When an Al atom (bonded to 4 O at 1.85 to 1.99 Å; 1.6 Å from the defect's centre; 3.1 Å into the amorphous Al2O3 from the electrode's outer plane) at an O vacancy (2.0 Å into the amorphous Al2O3 from the electrode's outer plane) in a stack of TaN(001)/a-Al₂O₃/TaN(001) (+4.8 O/nm²) is calculated with LAK ΔSCF on r²SCAN geometries (remark: atoms' shifts narrowly missed their lab check; one small model of the interface; the stack has a lower, rebuilt form; a lower structure may be missing; the oxide's binding energies are probably too high), the Al 2p BE (vs. E_F, calibrated to one measured line) is 73.98 eV.

We ran LAK ΔSCF on r²SCAN geometries on an Al atom (bonded to 4 O at 1.72 to 1.92 Å; 2.7 Å from the defect's centre; 5.3 Å into the amorphous Al2O3 from the electrode's outer plane) at an O vacancy (3.8 Å into the amorphous Al2O3 from the electrode's outer plane) in a stack of amorphous Al2O3 between TiN(001) electrodes with 5.2 more O per nm² (remark: atoms' shifts narrowly missed their lab check; one small model of the interface; the stack has a lower, rebuilt form; the oxide's binding energies are probably too high) and found that its Al 2p BE (vs. E_F, calibrated to one measured line) is 75.26 eV.

We ran PBEsol ΔSCF on HSE06 geometries on the mean line of the regular Al atoms inside the amorphous Al2O3 in a stack of Al₂O₃/In₀.₅Ga₀.₅As(001) stack (As-terminated substrate) (remark: one small model of the interface; the alloy is an ordered stand-in) and found that its aluminum 2p core-electron binding energy (ref. In₀.₅Ga₀.₅As VBM, single-line experimental calibration) is 75.85 eV.

We ran HSE06 ΔSCF on the mean line of the regular Al atoms inside the amorphous Al2O3 in a stack of Al2O3 on GaN(0001) (remark: one small model of the interface; the glass has partly ordered) and found that its aluminum 2p core-electron binding energy (ref. GaN VBM, single-line experimental calibration) is 72.97 eV.

We ran r²SCAN ΔSCF on HSE06 geometries on the mean line of the regular Al atoms inside the amorphous Al2O3 in a stack of a-Al₂O₃/a-InGaZn₄O₇ stack (remark: one small model of the interface) and found that its Al 2p photoelectron binding energy E_b (from the a-InGaZn₄O₇ valence-band top, scale anchored to one experimental line) is 72.86 eV.

We ran LAK ΔSCF on r²SCAN geometries on an Al atom (bonded to 8 Ti at 2.65 to 2.84 Å; in the electrode's outer plane) in a stack of metal-insulator-metal stack (monoclinic HfO₂(001), Ti₃AlC(001) electrodes) (remark: atoms' shifts narrowly missed their lab check; one small model of the interface; the stack's own moments are left out) and found that its Al 2p BE (vs. E_F, calibrated to one measured line) is 71.56 eV.

We ran LAK ΔSCF on r²SCAN geometries on the mean line of the regular Al atoms 3 to 5.5 Å from the metal in the amorphous Al2O3 in a stack of amorphous Al2O3 between Ru(0001) electrodes (remark: one small model of the interface; the stack has a lower, rebuilt form; the oxide's binding energies are probably too high) and found that its Al 2p BE (vs. E_F, calibrated to one measured line) is 74.86 eV.

When an Al atom (bonded to 3 O at 1.76 to 1.81 Å and 1 N at 1.87 Å; bonded to the added N; 3.1 Å into the amorphous Al2O3 from the electrode's outer plane) at interstitial N (1.3 Å outside the electrode's outer plane) in a stack of Mo(110)/amorphous Al₂O₃/Mo(110) with an excess of 6.2 O atoms nm⁻² is calculated with r²SCAN ΔSCF (remark: atoms' shifts narrowly missed their lab check; one small model of the interface; the stack has a lower, rebuilt form; includes a wider rearrangement of the stack; the oxide's binding energies are probably too high), the Al 2p BE (vs. E_F, calibrated to one measured line) is 74.31 eV.

We ran r²SCAN ΔSCF on HSE06 geometries on the mean line of the regular Al atoms inside the amorphous Al2O3 in a stack of Al₂O₃/4H-SiC(0001) stack (remark: one small model of the interface) and found that its BE(Al 2p) from the valence-band edge E_V of 4H-SiC after calibration against a single measured line is 74.46 eV.

We ran HSE06 ΔSCF on the mean line of the regular Al atoms inside the amorphous Al2O3 in a stack of Al₂O₃/GaSb(001) stack (Ga-terminated substrate) (remark: one small model of the interface) and found that its aluminum 2p core-electron binding energy (ref. GaSb VBM, single-line experimental calibration) is 75.34 eV.

When the mean line of the regular Al atoms inside the Al0.25Ga0.75N in a stack of polar-oriented Al₀.₂₅Ga₀.₇₅N with SiO₂ overlayers is calculated with r²SCAN ΔSCF on HSE06 geometries (remark: one small model of the interface), the aluminum 2p core-electron binding energy (ref. Al₀.₂₅Ga₀.₇₅N VBM, single-line experimental calibration) is 72.07 eV.

When the mean line of the regular Al atoms inside the Al0.25Ga0.75As in a stack of commensurately strained Al₀.₂₅Ga₀.₇₅As on (001) GaAs is calculated with r²SCAN ΔSCF on HSE06 geometries (remark: one small model of the interface; the alloy is an ordered stand-in), the aluminum 2p core-electron binding energy (ref. GaAs VBM, single-line experimental calibration) is 73.29 eV.

When an Al atom (bonded to 4 O at 1.75 to 1.81 Å; 5.4 Å into the amorphous Al2O3 from the electrode's outer plane) in a stack of a-Al₂O₃ with Pt(111) top and bottom electrodes is calculated with PBEsol ΔSCF on r²SCAN geometries (remark: atoms' shifts narrowly missed their lab check; one small model of the interface; the oxide's binding energies are probably too high), the Al 2p BE (vs. E_F, calibrated to one measured line) is 74.41 eV.

We ran LAK ΔSCF on r²SCAN geometries on an added Al atom (bonded to 1 O at 1.84 Å and 5 N at 2.03 to 2.28 Å; in the electrode's outer plane) at Al on Ti's site (in the electrode's outer plane) in a stack of monoclinic HfO2(010) between TiN(001) electrodes with 3.7 more O per nm² (remark: atoms' shifts narrowly missed their lab check; one small model of the interface; the oxide's binding energies are probably too high) and found that its Al 2p BE (vs. E_F, calibrated to one measured line) is 74.61 eV.

When an added Al atom (bonded to 2 N at 1.98 to 2.29 Å, 2 Ti at 2.98 to 3.10 Å and 2 Zr at 2.99 to 3.12 Å; in the electrode's outer plane that the polarization points towards) at Al on Ti's site (in the electrode's outer plane that the polarization points towards) in a stack of o-phase Hf₀.₅Zr₀.₅O₂ MIM stack with TiN(111) as both electrodes is calculated with LAK ΔSCF on r²SCAN geometries (remark: atoms' shifts narrowly missed their lab check; one small model of the interface; includes a wider rearrangement of the stack; atoms move off their sites; the stack's own moments are left out; the oxide's binding energies are probably too high), the Al 2p BE (vs. E_F, calibrated to one measured line) is 73.28 eV.

When the mean line of the regular Al atoms inside the amorphous Al2O3 in a stack of amorphous Al2O3 on amorphous SiO2 is calculated with PBEsol ΔSCF on HSE06 geometries (remark: one small model of the interface), the Al 2p photoelectron binding energy E_b (from the a-Al₂O₃ valence-band top, scale anchored to one experimental line) is 73.17 eV.

When an Al atom (bonded to 3 O at 1.76 to 2.05 Å and 2 W at 2.62 to 3.13 Å; 2.3 Å into the amorphous Al2O3 from the electrode's outer plane) in a stack of a-Al₂O₃ with W(110) top and bottom electrodes is calculated with LAK ΔSCF on r²SCAN geometries (remark: atoms' shifts narrowly missed their lab check; one small model of the interface; the stack has a lower, rebuilt form; the oxide's binding energies are probably too high), the Al 2p BE (vs. E_F, calibrated to one measured line) is 73.88 eV.

When the mean line of the regular Al atoms inside the AlAs in a stack of commensurately strained AlAs on (001) GaAs is calculated with r²SCAN ΔSCF on HSE06 geometries (remark: one small model of the interface), the aluminum 2p core-electron binding energy (ref. GaAs VBM, single-line experimental calibration) is 73.50 eV.

We ran r²SCAN ΔSCF on HSE06 geometries on the mean line of the regular Al atoms inside the In0.5Al0.5As in a stack of commensurately strained In₀.₅Al₀.₅As on (001) In₀.₅Ga₀.₅As (remark: one small model of the interface; the alloy is an ordered stand-in) and found that its aluminum 2p core-electron binding energy (ref. In₀.₅Ga₀.₅As VBM, single-line experimental calibration) is 73.57 eV.